Simulation summary

Formula & Symmetry & Case & Functional & Remark & Result \\
\hline
H2 adsorbed on Ru(0001) precovered with 1.9 dmbd per nm² & - & 1.59 nm² cell, dmbd: 2,3-dimethylbutadiene & rev-vdW-DF2 & an adsorbed state may be short-lived & shortest H-Ru distance (adsorbate H, surface Ru) 1.70 Å; r(H–H) within the adsorbate 0.98 Å \\
gaseous InMe2(NEtMe)⁻ & - & doublet, anion of: (ethylmethylamido)dimethylindium & ωB97X-D3(BJ) & - & zero-point energy correction 4.857 eV \\
clean (110) facet of Mo & - & reaction Ru(tmm)(CO)3 → C7H5O3Ru* + H* (by C-H scission; Ru(tmm)(CO)3 = tricarbonyl(trimethylenemethane)ruthenium) at a full inhibitor layer of butanethiol (bound by BuSH → C4H9S* + ½ H2; 5.9 per nm²), less one molecule per cell,, in-plane cell area 1.54 nm², pressure of the gas 10 Pa & transition-state theory on r2SCAN+rVV10 & not checked against measurements; an unconfirmed saddle; with estimated vibrations & Arrhenius activation energy E_a with the adsorbed state as initial state, T = 250 °C 0.52 eV; log₁₀ of the Arrhenius prefactor for the surface reaction starting from the adsorbed state, in s⁻¹, at 250 °C 10.6; log10 k_fwd (k_fwd in s⁻¹, adsorbed reactant) at 250 °C 5.7; log k_b (base 10, backward reaction, s⁻¹) at 250 °C 5.1; base-10 logarithm of the reactive sticking coefficient, 250 °C -9.7 \\
gaseous SnH3(OH)⁺ & - & doublet, cation of: trihydrido(hydroxo)tin & ωB97X-D3(BJ) & - & zero-point energy correction 0.849 eV; lowest harmonic frequency 111 cm^-1; highest harmonic frequency 3642 cm^-1 \\
amorphous oxide with a metal composition of In:Ga:Zn = 4:1:1 & - & O atom (bonded to 3 In and 1 Ga; 2.89 Å from the defect) at interstitial H (charge -1; as a hydroxyl; nearest metals In at 2.4 Å, Zn at 2.5 Å, In at 2.5 Å, In at 2.8 Å and In at 2.9 Å) & r2SCAN & such values missed their lab check; a learned potential made the glass; metals trap two of the electrons, and in HSE06 such forms are almost never as stable as charge +1; includes a lasting rearrangement of the glass & ¹⁷O quadrupolar coupling constant C_Q 1.74 MHz; EFG tensor asymmetry 0.41 \\
gaseous CuCl(NCMe) & - & name: (acetonitrile)chlorocopper & ωB97M-V//ωB97X-D3(BJ) & not checked against measurements; the double hybrid and the other functionals disagree & ionisation energy (vertical) 8.77 eV \\
CC(CF3)O adsorbed on Rh(111) & - & - & rev-vdW-DF2 & - & q_Bader(ads) -0.76 e; ΔΦ upon adsorption (1 adsorbate per 1.01 nm²) 0.46 eV; harmonic ν_max of the adsorbate 1248 cm^-1 \\
amorphous InGaZnO4 of low density (5.53 g/cm³) & - & 24 Zn atoms, defect-free, quenched sample 3 & r2SCAN & such values missed their lab check; a learned potential made the glass & average magnitude of the ⁶⁷Zn quadrupole coupling constant C_Q over all Zn atoms 26.8 MHz; mean zinc-67 quadrupolar coupling magnitude C_Q for the 3 atoms with 3 oxygen nearest neighbours 52.5 MHz; mean zinc-67 quadrupolar coupling magnitude C_Q for the 17 atoms with 4 oxygen nearest neighbours 23.7 MHz; mean zinc-67 quadrupolar coupling magnitude C_Q for the 4 atoms with 5 oxygen nearest neighbours 20.9 MHz \\
gas-phase negative ion formation via e⁻ + NbF₅ → NbF₄ + F⁻ & - & - & PBE0-D3(BJ)//ωB97X-D3(BJ) & not checked against measurements & thermodynamic threshold energy at 0 K 1.96 eV \\
Si & - & complex formed by the Cr interstitial and Ge on a lattice site, charge +1, spin 5/2, about C2v symmetry, nucleus: Si with 4 Si at 2.33 to 2.35 Å, 4.82 Å from the atom with the most spin, mean of 2 alike & r2SCAN on HSE06 geometries & - & net spin within the atom's Voronoi cell 0.012 electrons \\
WAl₄ & Cm, monoclinic & DFT-r2SCAN optimised structure, c_0 < a_0 < b_0 & r2SCAN + spin-orbit coupling & - & average Fermi velocity 3.66 ×10⁵ m/s \\
Mo substituting for Si at the coincidence interface of tetragonal MoSi2(110) with two sheets of graphene & - & one antisite atom every 0.71 nm², supercell of 4:13 surface cells, 13.9° in-plane rotation, 2.1% and 1.8% strain on the graphene side & r2SCAN+rVV10 & the same calculation in r2SCAN missed its lab check; an idealized interface, with no sites tried inside the graphene; may not be fully relaxed & Rice–Wang ΔW_sep per antisite atom (MoSi₂ fracture surface, < 0 embrittling) 0.12 eV; ΔW_sep per area (antisite on the MoSi₂ fracture surface) 0.03 J m-2 \\
amorphous TiO₂ with 4.1 OH/nm² & - & reaction O-H* + MoO2Cl2 → O-MoO2Cl* + HCl at a full inhibitor layer of trimethoxy(propyl)silane (bound by Si(nPr)(OMe)3 + H* → SiC5H13O2* + CH4O; 2.0 per nm²), in-plane cell area 1.46 nm², pressure of the gas 10 Pa & transition-state theory on rev-vdW-DF2//r2SCAN+rVV10 & not checked against measurements; from a constrained structure, not a true saddle; one patch of a glass that a learned potential made; the products lie above the transition state; with estimated vibrations & Arrhenius activation energy E_a with the adsorbed state as initial state, T = 400 °C 0.62 eV; log10 k_fwd (k_fwd in s⁻¹, adsorbed reactant) at 400 °C 8.6; base-10 logarithm of the reactive sticking coefficient, 400 °C -0.9 \\
process HCl + GeH₂(OH)(GeH₃) → H₂O + GeH₂Cl(GeH₃) in the aqueous phase & - & solutes in molecular (undissociated) form, 1 M in pure water, implicit solvation only & ωB97M-V/SMD//B3LYP-D4 & checked against only a few measurements & free-energy change ΔG from reactants to products at 25 °C -53.3 kJ mol⁻¹; electronic energy of reaction -68.5 kJ mol⁻¹ \\
CaNiGe & P4/nmm, tetragonal & r2SCAN-optimized geometry & r2SCAN + Boltzmann transport with a constant mean free path & not checked against measurements & Δρ_⊥/ρ_0 (orbital, averaged over three axes, Bλ = 100 T·nm) 1.2 %; Δρ_⊥/ρ_0 (orbital, averaged over three axes, Bλ = 1000 T·nm) 34 %; orbital LMR at B × MFP = 100 T nm (mean of three axes) 0.60 %; orbital LMR at B × MFP = 1000 T nm (mean of three axes) 14 % \\
Cu₂O(100) with 5.6 bridging OH per 100 Å² (model for the native oxide on copper) & - & reaction CoCp2 → C10H9Co* + H* (by C-H scission; CoCp2 = bis(cyclopentadienyl)cobalt), in-plane cell area 1.43 nm², pressure of the gas 10 Pa & transition-state theory on optB88-vdW//r2SCAN+rVV10 & r2SCAN+rVV10 missed its lab check on sticking probabilities; a by-product's leaving isn't counted; a higher saddle may lie on the way; the product can fall back, so it assumes a further step that takes 1 s; with estimated vibrations & log10 of the site-normalised net rate (s⁻¹) at 150 °C, parallel reactions not considered -6.6; log10 of the site-normalised net rate (s⁻¹) at 250 °C, parallel reactions not considered -6.5; log10 of the site-normalised net rate (s⁻¹) at 350 °C, parallel reactions not considered -7.6; log10 of the site-normalised net rate (s⁻¹) at 450 °C, parallel reactions not considered -8.5 \\
additional bismuth atom in the amorphous Si₃N₄ matrix & - & charge state q = 0, lowest-energy site per supercell, averaged over supercells & r2SCAN & not checked against measurements; a learned potential made the glass; the guest binds to a flaw of the glass in some cells; charge or spin leaves the guest in some cells & solution energy referenced to bulk Bi 3.91 eV; solution energy with a gas-phase Bi atom as reference 1.63 eV \\
gas-phase electron-impact dissociative ionization PN + e⁻ → N⁺ + P + 2e⁻ & - & parent molecule: phosphorus mononitride & PBE0-D3(BJ)//ωB97X-D3(BJ) & not checked against measurements & thermodynamic threshold energy at 0 K 20.60 eV \\
VP₂ & C2/m, monoclinic & - & RPBE//rev-vdW-DF2 & not checked against measurements & harmonic Gibbs free energy of formation at 200 °C from solid V and black phosphorus -0.575 eV/atom; harmonic Gibbs free energy of formation at 300 °C from solid V and black phosphorus -0.567 eV/atom; harmonic Gibbs free energy of formation at 400 °C from solid V and black phosphorus -0.559 eV/atom \\
GaN & - & complex formed by the H interstitial and S at the N position, charge 0, Cs symmetry, local vibrational mode: the highest of 3, mainly a stretch of Ga-H & PBEsol at r2SCAN's lattice & - & ν_harm 1802 cm^-1 \\
the reaction Co(CO)4(g) + SiH3CH3(g) → CoSi(s) + 4 CO(g) + 3/2 H2(g) + CH3(g) & - & - & ωB97M-V with measured sublimation enthalpies and rev-vdW-DF2's formation energy of the solid & this method missed its lab check & ΔH_298K for the reaction 0.81 eV \\
the gas-phase dissociative electron attachment e⁻ + SiI(NMe2) → SiI + NMe2⁻ & - & - & PBE0-D3(BJ)//ωB97X-D3(BJ) & not checked against measurements & thermodynamic threshold energy at 0 K 3.37 eV \\
reaction SiCl* + H* → HCl* + Si* on Ru/Si-terminated CsCl-type RuSi(110) & - & - & rev-vdW-DF2 & not checked against measurements & ΔE of reaction with adsorbates at infinite separation 1.45 eV \\
clean RuAl(110) surface & - & surface Ru atom (bonded to H, 6 Al and 4 Ru; level with the adsorbate-free surface's top heavy atom; one of 2 alike) beside intact adsorbed ZrCp(NMe2)3, θ = 1.00 nm⁻² & RPBE ΔSCF on r2SCAN+rVV10 geometries & its lab check passed, but had no case like this; its calibration, in a metal, may not carry over & binding energy of the Ru 3d5/2 photoemission line (zero at the Fermi level, calibrated using one measured line) 278.56 eV \\
gaseous Al(C5Me5)Me & - & name: methyl(pentamethylcyclopentadienyl)aluminium & ωB97X-D3(BJ) & - & zero-point energy correction 7.037 eV \\
Zn + Ba system (two neutral atoms in free space) & - & unrestricted formalism, lowest electronic state obtained & scalar-relativistic r2SCAN & - & net number of unpaired electrons at 1 Å 2; net number of unpaired electrons at 1.1 Å 2; net number of unpaired electrons at 1.2 Å 2; net number of unpaired electrons at 1.3 Å 2; net number of unpaired electrons at 1.4 Å 2; net number of unpaired electrons at 1.5 Å 2 \\
amorphous SiO2 with 4.1 OH per nm² & - & (cyclopentadienyl)tris(dimethylamido)hafnium adsorbed on a full inhibitor layer of pivalic acid (bound by tBuCOOH + OH* → C5H9O2* + H2O; 2.8 per nm²), less one molecule per cell,, 1.45 nm² cell & transition-state theory on optB88-vdW//r2SCAN+rVV10 & not checked against measurements; one patch of a glass that a learned potential made; the slab has a lower form; with estimated vibrations & Arrhenius E_a for molecular desorption at 250 °C 1.28 eV; 150 °C rate constant for desorption as the intact molecule, as log10(k/s⁻¹) 3.9; 250 °C rate constant for desorption as the intact molecule, as log10(k/s⁻¹) 6.8; 350 °C rate constant for desorption as the intact molecule, as log10(k/s⁻¹) 8.8 \\
SiO2 on the polar faces of GaN & - & Si atom (bonded to 4 O at 1.58 to 1.78 Å; 2.7 Å from the defect's centre; 2.5 Å into the amorphous SiO2 from the interface at the Ga face (0001) of GaN) at a Ga dangling bond (backed by three N) with added H (charge +2; 1.1 Å into the amorphous SiO2 from the interface at the Ga face (0001) of GaN) in a stack & r2SCAN ΔSCF on HSE06 geometries & atoms' shifts narrowly missed their lab check; one small model of the interface; the passivant doesn't stay bonded at the defect; a bond of the stack has broken; the defect has rebonded away from its first site; the frozen core made Si's shifts 12% too large in test molecules & XPS binding-energy shift of Si 2p from the same atom's defect-free value 1.89 eV \\
ZrO₂ (Pca2₁) & - & (111)-oriented film under -1% epitaxial (biaxial) strain, coherent polarization switching through the tetragonal phase & HSE06 on r2SCAN+rVV10 geometries & not checked against measurements & switching barrier E_b 38.7 meV per formula unit \\
amorphous HfO₂ with 6.7 OH/nm² & - & tricarbonyl(trimethylenemethane)ruthenium adsorbed on a full inhibitor layer of 3-hexyne (bound by hexyne + H* → C6H11*; 2.5 per nm²), less one molecule per cell,, in-plane cell area 1.19 nm², pressure of the gas 10 Pa & transition-state theory on rev-vdW-DF2//r2SCAN+rVV10 & not checked against measurements; one patch of a glass that a learned potential made; with estimated vibrations & log10 θ_mol,eq (fractional, non-reactive) at 250 °C -7.9 \\
the reaction TiCl4* → TiCl3* + Cl* on Si-terminated C54-TiSi2(111) precovered with 8.8 Si per nm² & - & 1.36 nm² cell & rev-vdW-DF2 & - & transition-state Ti–Cl bond length for the bond being broken 2.58 Å; rigid-slab imaginary frequency at the first-order saddle point, given as a positive number 41 cm^-1; total net Bader charge of the adsorbed species in the TS geometry -0.43 e; ZPVE correction to the forward barrier height -0.01 eV \\
the aqueous oxidation of the Si-H bond of SiH(SiH3)2-H (a cluster model of silicon) by Cl2 & - & 3 further explicit waters, etchant at 1 mol/L, one-step oxidation & LC-ωPBE-D3(BJ)/SMD//B3LYP-D4 & this method missed its lab check; the change with temperature is unreliable & lg(k/s⁻¹) per bond from Eyring theory at 80 °C and c(etchant) = 1 mol/L 3.5 \\